Relaxed structures from a DFT study of interstitial Pt in Zn4SeS3 (P-43m)

They can include metastable forms and reference structures, such as a clean host or a free molecule. Learned potentials proposed many of the starting structures, and made any amorphous part.

A periodic cell (PtS18Se6Zn24, charge +2), relaxed in HSE06:
49
Lattice="-5.4591 -5.4591 5.4591 -5.4591 5.4591 5.4591 -5.4591 0 -10.9182" pbc="T T T"
S -8.205 0.098 -8.105
Zn -6.612 1.397 -6.955
S -8.175 -2.713 -5.57
Se -5.372 -0.064 -5.529
Se -10.916 0.21 -5.458
S -7.832 2.747 -5.502
Zn -9.396 -4.081 -4.105
Zn -6.815 -1.436 -4.145
Zn -12.29 -1.336 -4.059
Zn -9.103 1.387 -4.075
S -10.831 2.774 -3.018
S -10.804 -2.688 -2.866
S -5.501 -2.739 -2.746
S -8.038 -0.04 -2.717
S -2.832 0.013 -2.667
Zn -12.258 1.484 -1.549
Zn -9.403 4.089 -1.505
Zn -6.853 -4.054 -1.367
Zn -9.46 -1.39 -1.436
Zn -14.582 -1.32 -1.37
Zn -4.283 -1.298 -1.406
Zn -6.82 1.448 -1.359
Se -10.865 0.093 -0.145
S -8.187 -2.719 0
S -8.188 2.754 -0.001
Se -5.509 0.094 0.143
Zn -1.81 -1.295 1.33
Zn -9.524 -4.054 1.367
Zn -6.914 -1.389 1.436
Zn -12.101 -1.3 1.395
Zn -9.555 1.447 1.358
Zn -4.116 1.483 1.548
Zn -6.973 4.089 1.501
S -10.878 -2.737 2.741
S -13.544 0.012 2.664
S -8.332 -0.035 2.716
S -5.572 -2.689 2.867
S -5.533 2.783 3.017
Zn -6.983 -4.079 4.106
Zn -9.564 -1.433 4.139
Zn -4.084 -1.336 4.057
Zn -7.278 1.376 4.098
Se -11.003 -0.063 5.528
S -8.556 2.747 5.496
Pt -5.462 2.784 5.462
Se -5.455 5.343 5.456
S -8.203 -2.709 5.566
Zn -9.763 1.394 6.96
S -8.166 0.101 8.103

A periodic cell (PtS18Se6Zn24, charge +1, net moment 1 μB), relaxed in HSE06:
49
Lattice="-5.4591 -5.4591 5.4591 -5.4591 5.4591 5.4591 -5.4591 0 -10.9182" pbc="T T T"
Zn -6.883 1.391 -6.931
S -8.222 2.695 -5.56
S -8.224 -2.733 -5.487
Se -5.476 -0.003 -5.527
Zn -6.974 -1.309 -4.167
Zn -9.538 -4.043 -4.079
Zn -9.602 1.466 -4.148
Zn -4.13 1.3 -4.03
S -10.94 -2.727 -2.767
S -2.666 0.049 -2.76
S -8.244 0.121 -2.791
S -11.016 2.688 -2.766
S -5.46 2.718 -2.757
Pt -7.059 -2.362 -1.626
Zn -9.615 -1.311 -1.514
Zn -3.964 -1.278 -1.37
Zn -12.401 1.38 -1.438
Zn -6.866 1.432 -1.416
Zn -9.626 3.925 -1.41
Se -10.989 -0.004 -0.029
Se -5.462 0.055 -0.006
S -8.206 2.717 -0.012
S -8.34 -2.544 0.196
Zn -12.326 -1.53 1.294
Zn -9.484 1.296 1.31
Zn -1.426 -1.375 1.378
Zn -4.06 1.432 1.402
Zn -6.882 3.989 1.437
Zn -6.822 -1.284 1.492
S -13.803 -0.243 2.578
S -10.7 2.922 2.554
S -5.461 -2.704 2.709
S -2.754 -0.004 2.7
S -5.479 2.703 2.747
S -8.22 0.042 2.78
Zn -9.478 -1.47 4.036
Zn -4.073 -1.383 4.038
Zn -12.384 0.7 3.995
Zn -6.812 -4.036 4.055
Zn -6.872 1.42 4.094
S -8.169 -2.756 5.444
Se -5.487 -0.018 5.439
S -8.21 2.757 5.447
Se -5.463 5.456 5.446
Se -10.855 -0.134 5.52
Zn -6.888 -1.391 6.835
Zn -9.539 1.453 6.832
S -8.24 -0.001 8.138
Zn -9.55 -1.381 9.48

A periodic cell (PtS18Se6Zn24), relaxed in HSE06:
49
Lattice="-5.4591 -5.4591 5.4591 -5.4591 5.4591 5.4591 -5.4591 0 -10.9182" pbc="T T T"
Zn -6.863 1.404 -6.94
S -8.22 2.705 -5.571
S -8.23 -2.716 -5.478
Se -5.503 0.007 -5.53
Zn -9.508 -4.046 -4.053
Zn -6.956 -1.342 -4.092
Zn -4.105 1.305 -4.069
Zn -9.588 1.479 -4.134
S -10.929 -2.713 -2.775
S -8.244 0.144 -2.794
S -11.026 2.699 -2.764
S -5.46 2.707 -2.759
S -2.675 0.044 -2.744
Pt -7.003 -2.406 -1.566
Zn -9.54 -1.341 -1.502
Zn -4.014 -1.324 -1.401
Zn -12.406 1.392 -1.421
Zn -6.869 1.432 -1.418
Zn -9.638 3.936 -1.384
Se -10.99 0.001 -0.057
Se -5.464 0.048 -0.006
S -8.213 2.704 -0.01
S -8.411 -2.509 0.222
Zn -12.303 -1.52 1.281
Zn -9.525 1.298 1.339
Zn -1.43 -1.369 1.376
Zn -4.071 1.435 1.391
Zn -6.907 3.988 1.44
Zn -6.849 -1.329 1.45
S -10.677 2.954 2.482
S -13.798 -0.269 2.581
S -5.454 -2.7 2.709
S -2.757 0.008 2.696
S -5.485 2.707 2.749
S -8.208 0.035 2.774
Zn -6.811 -4.042 4.044
Zn -9.474 -1.474 4.017
Zn -4.071 -1.376 4.042
Zn -12.378 0.711 3.995
Zn -6.889 1.42 4.09
S -8.161 -2.753 5.442
Se -5.483 0 5.439
Se -5.456 -5.453 5.453
Se -10.853 -0.167 5.523
S -8.216 2.761 5.451
Zn -6.879 -1.386 6.835
Zn -9.556 1.443 6.816
S -8.239 0.007 8.135
Zn -9.551 -1.375 9.479

A periodic cell (PtS18Se6Zn24, charge -1, net moment 1 μB), relaxed in HSE06:
49
Lattice="-5.4591 -5.4591 5.4591 -5.4591 5.4591 5.4591 -5.4591 0 -10.9182" pbc="T T T"
Zn -6.916 1.362 -6.937
S -8.236 -2.715 -5.627
S -8.239 2.699 -5.579
Se -5.469 0.011 -5.528
Se -10.784 -5.342 -5.346
Zn -6.945 -1.364 -4.223
Zn -9.581 1.478 -4.126
Zn -4.078 1.308 -4.024
Zn -9.036 -3.628 -3.585
S -11.083 -2.719 -2.792
S -8.238 0.18 -2.783
S -11.022 2.7 -2.772
S -5.457 2.697 -2.753
S -2.667 0.011 -2.705
Pt -7.435 -2.376 -1.982
Zn -9.685 -1.363 -1.501
Zn -12.397 1.357 -1.468
Zn -4.004 -1.377 -1.392
Zn -6.877 1.433 -1.419
Zn -9.614 3.91 -1.387
Se -10.991 0.01 -0.02
Se -5.49 -0.007 -0.025
S -8.19 2.705 0.012
S -8.334 -2.64 0.209
Zn -12.317 -1.548 1.291
Zn -1.352 -1.311 1.329
Zn -6.875 -1.389 1.426
Zn -9.503 1.327 1.364
Zn -4.103 1.407 1.363
Zn -6.893 4.011 1.437
S -13.734 -0.316 2.644
S -10.688 2.828 2.615
S -5.483 -2.739 2.698
S -2.78 -0.01 2.657
S -5.477 2.714 2.744
S -8.186 0.012 2.759
Zn -9.495 -1.456 3.999
Zn -4.114 -1.383 3.98
Zn -12.348 0.851 4.027
Zn -6.762 -4.117 4.108
Zn -6.88 1.412 4.078
S -8.21 -2.782 5.396
Se -5.486 -0.014 5.436
Se -10.848 -0.115 5.516
S -8.168 2.758 5.475
Zn -6.947 -1.405 6.778
Zn -9.522 1.453 6.837
S -8.255 -0.024 8.125
Zn -9.608 -1.332 9.534

A periodic cell (PtS18Se6Zn24, charge +4), relaxed in HSE06:
49
Lattice="-5.4591 -5.4591 5.4591 -5.4591 5.4591 5.4591 -5.4591 0 -10.9182" pbc="T T T"
Zn -6.849 -1.346 -9.484
S -8.173 0.027 -8.163
Zn -9.441 -1.373 -6.78
Zn -6.747 1.337 -6.816
Zn -9.256 3.876 -6.594
S -8.141 -2.662 -5.415
Se -5.349 -0.018 -5.389
S -8.037 2.588 -5.31
Zn -9.406 -3.939 -3.998
Zn -12.282 -1.36 -4.032
Zn -6.798 -1.363 -4.013
Zn -9.516 1.343 -4.002
S -10.945 2.738 -2.781
S -10.94 -2.728 -2.734
S -8.171 -0.029 -2.716
S -2.487 0.045 -2.731
Zn -6.939 -3.938 -1.437
Zn -9.546 -1.362 -1.419
Zn -4.067 -1.36 -1.395
Zn -6.824 1.341 -1.431
Zn -9.55 4.069 -1.446
Zn -12.304 1.52 -1.335
S -8.304 2.587 -0.125
S -8.201 -2.662 -0.018
Se -10.993 -0.016 -0.045
Se -5.411 0.024 0.06
Zn -7.088 3.872 1.165
Zn -9.496 -3.941 1.363
Zn -6.907 -1.373 1.353
Zn -9.593 1.338 1.383
Zn -12.251 -1.39 1.472
Zn -4.032 1.417 1.453
S -5.444 -2.912 2.745
S -13.63 0.01 2.741
S -8.174 0.028 2.734
S -5.442 2.986 2.744
S -10.859 -2.722 2.805
S -10.86 2.731 2.762
Zn -6.856 1.413 4.04
Zn -9.5 -1.348 4.055
Zn -7.018 -3.84 4.32
Se -5.474 0.025 5.431
S -8.055 2.878 5.352
S -8.29 -2.583 5.594
Se -10.968 0.048 5.573
Zn -9.332 1.626 6.626
Pt -10.901 0.031 8.203
S -8.397 0.049 8.215
Se -10.835 0.047 10.832

A periodic cell (PtS18Se6Zn24, charge -2), relaxed in HSE06:
49
Lattice="-5.4591 -5.4591 5.4591 -5.4591 5.4591 5.4591 -5.4591 0 -10.9182" pbc="T T T"
Zn -6.802 -1.325 -9.569
Zn -6.967 1.305 -6.903
S -8.255 -2.839 -5.75
S -8.241 2.702 -5.574
Se -10.903 -0.032 -5.452
Se -5.453 -0.007 -5.514
Se -10.8 -5.357 -5.352
Zn -6.891 -1.53 -4.39
Zn -9.524 1.47 -4.072
Zn -4.071 1.317 -3.975
Zn -9.009 -3.582 -3.564
S -11.191 -2.82 -2.82
S -11.009 2.698 -2.764
S -2.675 -0.002 -2.663
S -8.173 0.331 -2.68
Pt -7.636 -2.067 -2.2
Zn -9.828 -1.484 -1.464
Zn -12.359 1.281 -1.537
Zn -3.977 -1.42 -1.366
Zn -6.828 1.54 -1.368
Zn -9.567 3.902 -1.393
Se -10.976 -0.002 0.006
Se -5.487 -0.026 -0.024
S -8.166 2.751 0.075
S -8.252 -2.746 0.239
Zn -12.336 -1.547 1.331
Zn -6.873 -1.425 1.428
Zn -9.447 1.335 1.391
Zn -4.11 1.392 1.357
Zn -6.861 4.087 1.435
S -5.482 -2.77 2.702
S -10.873 -2.714 2.721
S -13.716 -0.317 2.669
S -2.808 -0.04 2.655
S -10.639 2.712 2.735
S -5.467 2.727 2.729
S -8.126 0.002 2.769
Zn -12.44 1.184 3.941
Zn -9.517 -1.37 4.016
Zn -4.12 -1.42 3.975
Zn -6.781 -4.114 4.12
Zn -6.833 1.406 4.094
Zn -4.145 4.12 4.078
S -8.252 -2.771 5.376
Se -10.945 -0.004 5.426
S -8.133 2.724 5.508
Zn -6.956 -1.441 6.755
Zn -9.547 1.413 6.813
S -8.268 -0.066 8.084

A periodic cell (PtS18Se6Zn24, charge +2, net moment 2 μB), relaxed in HSE06 with forces of up to 0.14 eV/Å left:
49
Lattice="-5.4591 -5.4591 5.4591 -5.4591 5.4591 5.4591 -5.4591 0 -10.9182" pbc="T T T"
Zn -6.995 -1.194 -9.376
S -8.277 0.115 -8.097
Zn -9.523 -1.403 -6.848
Zn -6.844 1.449 -6.833
S -8.19 -2.706 -5.46
Se -5.475 0.015 -5.474
Pt -10.917 2.754 -5.458
S -8.263 2.777 -5.45
Zn -6.806 -1.419 -4.061
Zn -9.482 -4.027 -4.023
Zn -9.356 1.257 -3.9
S -5.493 2.739 -2.75
S -10.894 2.775 -2.799
S -10.926 -2.708 -2.739
S -2.742 0.045 -2.743
S -8.094 -0.077 -2.635
Zn -6.833 -4.033 -1.385
Zn -9.529 -1.419 -1.361
Zn -4.054 -1.335 -1.431
Zn -6.82 1.431 -1.357
Zn -12.298 1.455 -1.392
Zn -9.477 4.125 -1.392
S -8.188 -2.741 -0.001
Se -10.944 0.015 -0.031
Se -5.431 0.015 0.027
S -8.188 2.755 -0.003
Zn -9.544 -4.033 1.383
Zn -6.846 -1.419 1.359
Zn -12.322 -1.334 1.429
Zn -9.555 1.431 1.353
Zn -4.08 1.455 1.391
Zn -6.902 4.126 1.388
S -8.281 -0.076 2.632
S -5.45 -2.709 2.737
S -13.634 0.045 2.74
S -10.882 2.738 2.747
S -5.483 2.777 2.795
Zn -7.02 1.259 3.897
Zn -6.896 -4.027 4.021
Zn -9.569 -1.417 4.06
S -8.114 2.774 5.446
Se -5.459 -5.442 5.458
S -8.188 -2.706 5.457
Se -10.903 0.015 5.471
Se -5.46 0.064 5.459
Zn -6.856 -1.404 6.848
Zn -9.534 1.448 6.832
S -8.1 0.115 8.095
Zn -9.384 -1.192 9.374

A periodic cell (PtS18Se6Zn24, charge +4), relaxed in DD-RSH-CAM:
49
Lattice="-5.4591 -5.4591 5.4591 -5.4591 5.4591 5.4591 -5.4591 0 -10.9182" pbc="T T T"
Zn -6.846 -1.331 -9.492
S -8.176 0.029 -8.16
Zn -9.448 -1.381 -6.787
Zn -6.738 1.324 -6.809
Zn -9.243 3.866 -6.584
S -8.141 -2.659 -5.416
Se -5.334 -0.027 -5.379
S -8.026 2.571 -5.297
Zn -9.406 -3.94 -4.002
Zn -6.791 -1.371 -4.011
Zn -12.286 -1.345 -4.022
Zn -9.519 1.331 -4
S -10.953 2.736 -2.793
S -10.948 -2.734 -2.739
S -8.171 -0.041 -2.716
S -2.467 0.053 -2.732
Zn -9.554 4.061 -1.454
Zn -6.939 -3.939 -1.432
Zn -9.552 -1.369 -1.42
Zn -4.063 -1.344 -1.406
Zn -6.821 1.329 -1.433
Zn -12.314 1.52 -1.343
Se -11.008 -0.024 -0.054
S -8.315 2.57 -0.138
S -8.201 -2.659 -0.016
Se -5.406 0.024 0.068
Zn -7.102 3.861 1.156
Zn -9.486 -3.942 1.37
Zn -6.9 -1.381 1.36
Zn -9.602 1.326 1.376
Zn -12.247 -1.397 1.48
Zn -4.039 1.426 1.464
S -5.444 -2.926 2.745
S -13.63 0.007 2.742
S -8.171 0.031 2.731
S -5.442 3.011 2.744
S -10.85 -2.724 2.817
S -10.852 2.725 2.767
Zn -6.849 1.424 4.028
Zn -9.503 -1.332 4.063
Zn -7.029 -3.826 4.334
S -8.043 2.896 5.336
Se -5.479 0.026 5.423
S -8.302 -2.565 5.61
Se -10.975 0.055 5.59
Zn -9.322 1.64 6.613
Pt -10.902 0.038 8.203
S -8.417 0.057 8.216
Se -10.829 0.054 10.815

A periodic cell (PtS18Se6Zn24, charge +3, net moment 1 μB), relaxed in DD-RSH-CAM:
49
Lattice="-5.4591 -5.4591 5.4591 -5.4591 5.4591 5.4591 -5.4591 0 -10.9182" pbc="T T T"
Zn -9.432 -1.42 -6.851
Zn -6.761 1.338 -6.867
S -8.11 -2.689 -5.469
Se -5.399 -0.021 -5.418
S -8.024 2.622 -5.359
Zn -9.388 -3.969 -4.057
Zn -12.179 -1.35 -4.065
Zn -6.816 -1.383 -4.022
Zn -9.487 1.359 -4.046
S -10.886 -2.751 -2.759
S -10.903 2.767 -2.825
S -8.171 -0.022 -2.719
S -2.75 0.044 -2.706
S -13.593 0.052 -2.732
Zn -6.955 -3.97 -1.375
Zn -9.525 -1.381 -1.413
Zn -4.167 -1.35 -1.364
Zn -6.855 1.355 -1.388
Zn -12.214 1.499 -1.376
Zn -9.546 4.08 -1.445
Zn -14.619 -1.477 -1.222
S -8.32 2.619 -0.078
S -8.232 -2.687 0.034
Se -10.945 -0.023 -0.018
Se -5.474 0.033 0.122
Zn -7.169 3.954 1.257
Zn -9.584 -3.963 1.4
Zn -6.914 -1.419 1.422
Zn -1.368 -1.338 1.37
Zn -9.584 1.338 1.432
Zn -12.252 -1.385 1.472
Zn -4.062 1.463 1.459
S -5.446 -2.941 2.746
S -13.629 0.011 2.741
S -2.711 0.022 2.704
S -5.445 3.014 2.747
S -8.177 0.025 2.783
S -10.915 2.708 2.786
S -10.896 -2.697 2.851
Zn -6.83 1.455 4.038
Zn -9.52 -1.337 4.12
Zn -7.122 -3.928 4.246
S -8.1 2.875 5.346
Se -5.41 0.032 5.368
S -8.247 -2.585 5.602
Se -10.98 0.054 5.62
Zn -9.24 1.548 6.706
Pt -10.906 0.031 8.204
Se -10.827 0.056 10.788

A periodic cell (PtS18Se6Zn24, charge +2), relaxed in DD-RSH-CAM:
49
Lattice="-5.4591 -5.4591 5.4591 -5.4591 5.4591 5.4591 -5.4591 0 -10.9182" pbc="T T T"
S -8.207 0.11 -8.092
Zn -6.605 1.403 -6.955
S -8.178 -2.714 -5.576
Se -5.373 -0.072 -5.532
Se -10.916 0.225 -5.458
S -7.838 2.75 -5.503
Zn -9.397 -4.088 -4.113
Zn -6.815 -1.444 -4.147
Zn -12.283 -1.328 -4.066
Zn -9.1 1.381 -4.068
S -10.834 2.784 -3.034
S -10.799 -2.686 -2.876
S -5.5 -2.746 -2.744
S -8.03 -0.048 -2.71
S -2.834 0.011 -2.663
Zn -12.256 1.496 -1.56
Zn -9.404 4.084 -1.512
Zn -6.852 -4.062 -1.364
Zn -9.46 -1.395 -1.437
Zn -14.582 -1.312 -1.381
Zn -4.289 -1.297 -1.402
Zn -6.817 1.444 -1.353
Se -10.87 0.097 -0.16
S -8.187 -2.724 0.001
S -8.188 2.754 -0.001
Se -5.504 0.097 0.157
Zn -1.809 -1.288 1.343
Zn -9.525 -4.061 1.364
Zn -6.914 -1.394 1.436
Zn -12.095 -1.297 1.391
Zn -9.558 1.443 1.352
Zn -6.973 4.083 1.508
Zn -4.118 1.494 1.56
S -10.88 -2.743 2.738
S -13.542 0.011 2.661
S -8.341 -0.044 2.709
S -5.576 -2.686 2.877
S -5.535 2.789 3.032
Zn -6.982 -4.085 4.115
Zn -9.564 -1.442 4.141
Zn -4.09 -1.328 4.063
Zn -7.281 1.371 4.09
Se -11.002 -0.071 5.532
S -8.55 2.75 5.496
Pt -5.461 2.786 5.461
Se -5.455 5.334 5.456
S -8.2 -2.71 5.573
Zn -9.77 1.4 6.96
S -8.163 0.112 8.089

A periodic cell (PtS18Se6Zn24, charge +1, net moment 1 μB), relaxed in DD-RSH-CAM:
49
Lattice="-5.4591 -5.4591 5.4591 -5.4591 5.4591 5.4591 -5.4591 0 -10.9182" pbc="T T T"
Zn -6.881 1.389 -6.936
S -8.222 2.692 -5.563
S -8.224 -2.733 -5.486
Se -5.472 -0.001 -5.535
Zn -6.966 -1.306 -4.179
Zn -9.535 -4.042 -4.076
Zn -9.601 1.463 -4.148
Zn -4.136 1.294 -4.024
S -10.94 -2.726 -2.767
S -2.664 0.047 -2.759
S -8.243 0.114 -2.79
S -11.02 2.683 -2.767
S -5.461 2.722 -2.755
Pt -7.033 -2.324 -1.601
Zn -9.627 -1.307 -1.505
Zn -3.966 -1.281 -1.373
Zn -12.406 1.377 -1.438
Zn -6.868 1.433 -1.419
Zn -9.628 3.923 -1.414
Se -10.997 -0.002 -0.024
Se -5.464 0.056 -0.008
S -8.205 2.721 -0.014
S -8.343 -2.563 0.192
Zn -12.33 -1.531 1.294
Zn -9.477 1.289 1.303
Zn -1.424 -1.376 1.376
Zn -4.06 1.431 1.403
Zn -6.879 3.989 1.436
Zn -6.824 -1.288 1.49
S -13.802 -0.237 2.579
S -10.703 2.903 2.552
S -5.46 -2.706 2.708
S -2.755 -0.008 2.698
S -5.479 2.701 2.748
S -8.22 0.039 2.781
Zn -9.477 -1.47 4.04
Zn -4.073 -1.385 4.039
Zn -12.386 0.735 3.995
Zn -6.81 -4.037 4.055
Zn -6.872 1.417 4.096
S -8.169 -2.759 5.446
Se -5.487 -0.022 5.44
S -8.21 2.756 5.446
Se -10.858 -0.126 5.517
Zn -6.889 -1.392 6.837
Zn -9.541 1.453 6.83
S -8.243 -0.001 8.136
Zn -9.55 -1.381 9.48
Se -10.918 -0.002 10.907

A periodic cell (PtS18Se6Zn24), relaxed in DD-RSH-CAM:
49
Lattice="-5.4591 -5.4591 5.4591 -5.4591 5.4591 5.4591 -5.4591 0 -10.9182" pbc="T T T"
Zn -6.862 1.404 -6.945
S -8.221 2.703 -5.576
Se -10.911 -5.449 -5.462
S -8.229 -2.714 -5.474
Se -5.504 0.007 -5.535
Zn -6.948 -1.341 -4.094
Zn -4.11 1.296 -4.064
Zn -9.588 1.48 -4.136
Zn -9.502 -4.047 -4.047
S -10.924 -2.71 -2.774
S -8.245 0.141 -2.795
S -11.031 2.696 -2.766
S -5.459 2.707 -2.758
S -2.673 0.041 -2.74
Pt -6.969 -2.379 -1.532
Zn -9.541 -1.339 -1.494
Zn -4.02 -1.327 -1.406
Zn -12.413 1.392 -1.421
Zn -6.87 1.43 -1.419
Zn -9.641 3.931 -1.385
Se -10.997 0.001 -0.059
Se -5.465 0.051 -0.006
S -8.212 2.704 -0.01
S -8.419 -2.525 0.216
Zn -12.303 -1.524 1.28
Zn -9.521 1.288 1.332
Zn -1.43 -1.367 1.372
Zn -6.854 -1.333 1.443
Zn -4.071 1.438 1.392
Zn -6.907 3.987 1.44
S -10.684 2.938 2.474
S -13.796 -0.271 2.584
S -5.455 -2.699 2.707
S -2.759 0.007 2.695
S -8.206 0.032 2.774
S -5.485 2.707 2.752
Zn -6.808 -4.042 4.046
Zn -9.473 -1.476 4.019
Zn -4.072 -1.377 4.043
Zn -12.38 0.744 3.996
Zn -6.889 1.419 4.092
S -8.158 -2.755 5.445
Se -5.483 -0.002 5.44
S -8.218 2.763 5.448
Se -10.855 -0.166 5.521
Zn -6.878 -1.385 6.838
Zn -9.561 1.444 6.81
S -8.243 0.009 8.131
Zn -9.552 -1.372 9.478

A periodic cell (PtS18Se6Zn24, charge -1, net moment 1 μB), relaxed in DD-RSH-CAM:
49
Lattice="-5.4591 -5.4591 5.4591 -5.4591 5.4591 5.4591 -5.4591 0 -10.9182" pbc="T T T"
Zn -6.914 1.357 -6.94
S -8.236 -2.714 -5.626
S -8.239 2.696 -5.586
Se -5.464 0.013 -5.529
Se -10.764 -5.324 -5.329
Zn -6.939 -1.366 -4.222
Zn -9.581 1.482 -4.125
Zn -4.078 1.299 -4.013
Zn -9.032 -3.633 -3.583
S -11.08 -2.719 -2.793
S -8.242 0.17 -2.787
S -11.029 2.697 -2.772
S -5.458 2.696 -2.752
S -2.66 0.007 -2.694
Pt -7.428 -2.357 -1.974
Zn -9.685 -1.365 -1.497
Zn -12.402 1.352 -1.467
Zn -4.014 -1.383 -1.395
Zn -6.88 1.429 -1.422
Zn -9.618 3.904 -1.386
Se -10.995 0.012 -0.018
Se -5.493 -0.007 -0.024
S -8.188 2.705 0.012
S -8.344 -2.656 0.198
Zn -12.317 -1.553 1.287
Zn -1.344 -1.301 1.328
Zn -6.883 -1.397 1.416
Zn -9.497 1.321 1.36
Zn -4.107 1.412 1.365
Zn -6.89 4.014 1.435
S -13.733 -0.322 2.646
S -10.698 2.815 2.608
S -5.487 -2.74 2.695
S -2.785 -0.011 2.654
S -8.182 0.009 2.758
S -5.476 2.721 2.75
Zn -9.497 -1.455 3.997
Zn -4.117 -1.382 3.98
Zn -12.351 0.871 4.024
Zn -6.753 -4.116 4.117
Zn -6.88 1.413 4.079
S -8.213 -2.783 5.395
Se -5.486 -0.013 5.438
Se -10.845 -0.109 5.514
S -8.161 2.767 5.473
Zn -6.948 -1.406 6.776
Zn -9.519 1.459 6.833
S -8.258 -0.025 8.12
Zn -9.607 -1.323 9.541

A periodic cell (PtS18Se6Zn24, charge -2), relaxed in DD-RSH-CAM:
49
Lattice="-5.4591 -5.4591 5.4591 -5.4591 5.4591 5.4591 -5.4591 0 -10.9182" pbc="T T T"
Zn -6.796 -1.312 -9.569
Zn -6.964 1.298 -6.902
S -8.255 -2.839 -5.752
S -8.241 2.704 -5.583
Se -5.45 -0.009 -5.511
Se -10.901 -0.03 -5.449
Se -10.782 -5.339 -5.335
Zn -6.893 -1.534 -4.378
Zn -9.528 1.484 -4.075
Zn -4.072 1.304 -3.964
Zn -9.005 -3.578 -3.561
S -11.189 -2.82 -2.82
S -11.019 2.7 -2.763
S -8.182 0.323 -2.692
S -2.668 -0.007 -2.65
Pt -7.624 -2.058 -2.189
Zn -9.816 -1.483 -1.469
Zn -12.36 1.272 -1.537
Zn -3.987 -1.426 -1.368
Zn -6.833 1.536 -1.374
Zn -9.568 3.895 -1.391
Se -10.976 -0.003 0.008
Se -5.491 -0.026 -0.026
S -8.164 2.75 0.078
S -8.265 -2.76 0.228
Zn -12.337 -1.553 1.329
Zn -6.88 -1.432 1.414
Zn -9.441 1.324 1.386
Zn -4.115 1.398 1.358
Zn -6.858 4.09 1.436
S -5.488 -2.771 2.698
S -10.872 -2.715 2.72
S -13.716 -0.318 2.67
S -2.814 -0.039 2.652
S -10.647 2.699 2.726
S -5.466 2.734 2.735
S -8.118 -0.001 2.77
Zn -12.442 1.191 3.94
Zn -9.518 -1.367 4.014
Zn -4.124 -1.419 3.974
Zn -6.773 -4.112 4.13
Zn -6.831 1.408 4.095
S -8.256 -2.771 5.374
Se -10.943 -0.001 5.426
S -8.126 2.732 5.508
Zn -6.956 -1.442 6.751
Zn -9.545 1.42 6.81
S -8.271 -0.067 8.077
Zn -9.604 -1.328 9.542

A periodic cell (PtS18Se6Zn24, charge +2, net moment 2 μB), relaxed in DD-RSH-CAM:
49
Lattice="-5.4591 -5.4591 5.4591 -5.4591 5.4591 5.4591 -5.4591 0 -10.9182" pbc="T T T"
Zn -6.998 -1.185 -9.371
S -8.277 0.122 -8.092
Zn -9.521 -1.401 -6.847
Zn -6.846 1.458 -6.828
S -8.189 -2.704 -5.459
Se -5.483 0.01 -5.474
S -8.272 2.784 -5.446
Zn -6.805 -1.428 -4.054
Zn -9.48 -4.027 -4.021
Zn -9.351 1.251 -3.896
S -5.502 2.73 -2.754
S -10.887 2.784 -2.806
S -10.929 -2.707 -2.741
S -2.748 0.046 -2.745
S -8.092 -0.082 -2.63
Zn -6.828 -4.038 -1.384
Zn -9.527 -1.428 -1.361
Zn -4.053 -1.334 -1.429
Zn -6.818 1.423 -1.35
Zn -12.298 1.466 -1.402
Zn -9.474 4.127 -1.393
S -8.188 -2.75 -0.001
Se -10.95 0.014 -0.045
Se -5.426 0.014 0.042
S -8.188 2.749 -0.002
Zn -9.558 1.422 1.347
Zn -9.548 -4.038 1.381
Zn -6.848 -1.428 1.359
Zn -12.323 -1.333 1.427
Zn -4.08 1.466 1.4
Zn -6.904 4.127 1.389
S -8.283 -0.082 2.627
S -5.448 -2.708 2.74
S -13.629 0.047 2.742
S -10.874 2.73 2.751
S -5.489 2.785 2.803
Zn -7.025 1.253 3.894
Zn -6.898 -4.027 4.019
Zn -9.571 -1.427 4.052
S -8.105 2.781 5.443
Se -5.459 -5.434 5.458
S -8.188 -2.703 5.456
Se -10.893 0.01 5.471
Se -5.46 0.061 5.459
Pt -5.458 2.76 5.459
Zn -6.857 -1.402 6.847
Zn -9.532 1.458 6.827
S -8.101 0.122 8.09
Zn -9.381 -1.183 9.369

A periodic cell (PtS18Se6Zn24, charge +1, net moment 1 μB), relaxed in DD-RSH-CAM with forces of up to 0.14 eV/Å left:
49
Lattice="-5.4591 -5.4591 5.4591 -5.4591 5.4591 5.4591 -5.4591 0 -10.9182" pbc="T T T"
Zn -6.78 1.294 -6.904
S -8.022 2.915 -5.673
Se -10.906 -5.413 -5.456
S -8.156 -2.741 -5.458
Se -5.445 0.002 -5.397
Zn -9.503 -4.022 -4.054
Zn -6.752 -1.529 -4.048
Zn -9.455 0.75 -3.991
Pt -9.315 3.141 -3.881
S -10.91 -2.742 -2.709
S -2.696 -0.011 -2.685
S -8.039 -0.231 -2.584
S -11.104 2.907 -2.575
Zn -4.042 -1.376 -1.369
Zn -6.83 1.409 -1.385
Zn -6.778 -4.005 -1.318
Zn -9.509 -1.527 -1.302
Zn -12.347 1.297 -1.326
Zn -9.405 4.142 -1.283
Se -10.84 0.005 0.018
Se -5.457 -0.001 0.027
S -8.142 2.715 0.025
S -8.16 -2.77 0.094
Zn -6.835 -1.384 1.425
Zn -1.488 -1.292 1.368
Zn -9.435 1.384 1.436
Zn -4.099 1.419 1.404
Zn -6.842 4.074 1.42
Zn -9.489 -4.084 1.48
Zn -12.2 -1.308 1.51
S -5.437 -2.744 2.707
S -5.463 2.742 2.745
S -10.885 -2.728 2.765
S -8.135 0 2.766
S -2.788 0.039 2.753
S -13.598 0.112 2.781
S -10.825 2.683 2.768
Zn -4.037 -1.468 4.023
Zn -6.846 -4.02 4.056
Zn -9.479 -1.387 4.073
Zn -6.837 1.438 4.086
Se -5.515 -0.129 5.406
S -8.208 -2.759 5.466
Se -10.883 -0.021 5.471
S -8.168 2.75 5.466
Zn -9.508 1.421 6.827
Zn -6.898 -1.475 6.875
S -8.15 0.039 8.131
Zn -9.554 -1.29 9.413
